| Crystal | Symmetry | Case | Functional | Result |
|---|---|---|---|---|
| Ba4CoNi3Ga8 | Cm | - | r2SCAN+rVV10 | DOS near EF (about ±0.4 eV) 0.608 states/eV per atom |
| Ba2Pt3ZnSi4 | P-4m2 | neutral silicon self-interstitial, 30 atoms/cell | r2SCAN | max. displacement of host atoms 0.825 angstrom |
| BaGa | I4/mmm | - | v2-sregTM | calculated energy gap 0.00 eV |
| LuFeNO | P4/mmm | (110) surface, 9.2 Å film | PBEsol | total magnetic moment per atom 0.97 Bohr magnetons per atom |
| Zn3Se2Te | I-4m2 | (1 0 0) facet, t_film = 8.2 Å | r2SCAN+SOC | VBM depth below vacuum 5.55 eV |
| Fe3B | Pnma | (0 1 0) facet, t_film = 6.5 Å | HSE06 | DOS near EF (about ±0.2 eV) 0.242 states/eV per atom; spin polarization near the Fermi level 11.77 %; maximum local spin moment 2.955 μ_B |
| ZrNbTe4 | P-3m1 | neutral tellurium-on-niobium antisite, 24 atoms/cell | PBEsol+DMFT | largest paramagnetic-state d-shell local moment at long times 0.475 μ_B; largest unscreened (instantaneous) d-shell local moment 1.820 μ_B |
| Fe5Co3PtNi | P4mm | - | PET-OMat-S (machine-learned potential) | lowest q = 0 optical phonon frequency ν_opt (minus sign if imaginary) 59.47 cm-1 |
| InPd4Sb3 | Imm2 | (100) surface, 8.1 Å film | r2SCAN+rVV10 | DOS near EF (about ±0.2 eV) 0.555 states/eV per atom |
| Sn3Ge8C3 | Cm | neutral C vacancy (site 1 of 3), 42-atom cell, from the pure elements | r2SCAN | defect formation energy -0.67 eV |
| MgH2OCl2 | Pnma | (0 0 1) facet, t_film = 5.6 Å | v2-sregTM | VBM depth below vacuum 6.01 eV |
| Ba2MgAl7 | P-4m2 | neutral aluminum monovacancy (site 1 of 5), 30 atoms/cell | r2SCAN+SOC | DOS near EF (about ±0.4 eV) 0.375 states/eV per atom |